GLLB-SC predicts that cubic BaSnO3 (uniaxial strain ε = +0.5% along [111]) has a calculated band gap of 2.9 eV. Measurements on unstrained BaSnO3 (perovskite, Pm-3m) find a band gap of 3.1 eV.